Computed values

formula & space group & theory & result \\
\hline
Bi$_{2}$MnCa & P4/nmm & r2SCAN+rVV10 & abs(m$_{spin}$) on Mn (SOC) 4.23 μB \\
Fe2PtCu & P4/mmm & r2SCAN & abs(m$_{spin}$) on Fe (SOC) 3.09 μB; abs(m$_{spin}$) on Pt (SOC) 0.35 μB; net spin magnetisation including spin-orbit coupling 6.43 μB per formula unit \\
Pt$_{2}$PdRh & P4/mmm & r2SCAN & abs(m$_{spin}$) on Rh (SOC) 0.93 μB; abs(m$_{spin}$) on Pd (SOC) 0.25 μB; abs(m$_{spin}$) on Pt (SOC) 0.32 μB; net spin magnetisation including spin-orbit coupling 1.76 μB per formula unit \\
SnZrS$_{2}$ & P6$_{3}$/mmc & r2SCAN & abs(m$_{spin}$) on Zr (SOC) 0.31 μB; net spin magnetisation including spin-orbit coupling 0.77 μB per formula unit \\
NpFeBaO$_{5}$ & C2/c & r2SCAN+U & abs(m$_{spin}$) on Fe (SOC) 3.32 μB; abs(m$_{spin}$) on Np (SOC) 0.99 μB; net spin magnetisation including spin-orbit coupling 4.94 μB per formula unit \\
AgYbSi & P$\bar{6}$2m & r2SCAN & abs(m$_{spin}$) on Yb (SOC) 0.25 μB; net spin magnetisation including spin-orbit coupling 0.30 μB per formula unit \\
U3Co3Sb4 & I-43d & r2SCAN & abs(m$_{spin}$) on U (SOC) 1.85 μB; abs(m$_{spin}$) on Co (SOC) 1.23 μB; net spin magnetisation including spin-orbit coupling 2.75 μB per formula unit \\
UPbNa$_{2}$Br$_{8}$ & P2/m & r2SCAN+U & abs(m$_{spin}$) on U (SOC) 1.85 μB; net spin magnetisation including spin-orbit coupling 1.90 μB per formula unit \\